{"compound": "SiH₃SiH adsorbate on (021)-oriented C49 TiSi₂ terminated by its Si plane (lattice constants a < c < b)", "method": "rev-vdW-DF2", "q_Bader(ads) [e]": -0.45, "ΔΦ_ads at an area of 1.36 nm² per adsorbate [eV]": -0.17, "upper end of the adsorbate's harmonic vibrational spectrum [1/cm]": 2090}
{"compound": "CF₂ adsorbed on hydroxylated monoclinic HfO₂(1̄11) with 2.3 × 10¹⁴ terminal and 2.3 × 10¹⁴ bridging OH per cm²", "system": "undissociated, 0.76 molecules/nm²", "method": "r2SCAN+rVV10", "remark": "at best metastable, as a reacted form is lower in r2SCAN+rVV10; a bond of the surface opens", "total Bader charge summed over the adsorbate atoms, net of nuclear charge [e]": -0.10, "adsorption-induced vacuum level shift [eV]": 0.35}
{"compound": "CH₂NCH adspecies on the Si termination of TaSi₂(101̄2)", "method": "rev-vdW-DF2", "remark": "the surface itself rearranges", "q_Bader(ads) [e]": -1.95, "ΔΦ_ads at an area of 1.53 nm² per adsorbate [eV]": -0.32, "upper end of the adsorbate's harmonic vibrational spectrum [1/cm]": 3017}
{"compound": "CH₂C(CH₂)CO/Ru(0001)", "method": "rev-vdW-DF2", "q_Bader(ads) [e]": -0.78, "ΔΦ_ads at an area of 1.02 nm² per adsorbate [eV]": -0.31, "upper end of the adsorbate's harmonic vibrational spectrum [1/cm]": 3104}
{"compound": "MoF₆ on Mo(110) precovered with 0.5 ML O in threefold hollow sites, (2×1) cell", "system": "undissociated, 0.89 molecules/nm²", "method": "r2SCAN+rVV10", "remark": "partly dissociated, with a bond stretched by over 18%; at best metastable, as a reacted form is lower in r2SCAN+rVV10; a bond of the surface opens", "total Bader charge summed over the adsorbate atoms, net of nuclear charge [e]": -1.37, "work function change upon adsorption [eV]": 0.90, "absolute value of the Hirshfeld magnetic moment on the adsorbate [μB]": 1.76}
{"compound": "NH₃ on 4H-SiC(0001) terminated by one H atom per surface Si atom", "system": "undissociated, 1.02 molecules/nm²", "method": "r2SCAN+rVV10", "total Bader charge summed over the adsorbate atoms, net of nuclear charge [e]": 0.00, "adsorption-induced vacuum level shift [eV]": -0.02}
{"compound": "atomic F adsorbed on Rh(111) precovered with 9.9 AlF per nm²", "system": "1.01 nm² cell", "method": "rev-vdW-DF2", "remark": "the layer rearranges into a higher form than its reference, and a lower one may exist", "q_Bader(ads) [e]": -0.66, "adsorption-induced work function change [eV]": 0.25, "upper end of the adsorbate's harmonic vibrational spectrum [1/cm]": 393}
{"compound": "CH₂ on Al-terminated γ-TiAl(110)", "method": "rev-vdW-DF2", "q_Bader(ads) [e]": -1.48, "ΔΦ_ads at an area of 1.37 nm² per adsorbate [eV]": -0.16, "upper end of the adsorbate's harmonic vibrational spectrum [1/cm]": 2977}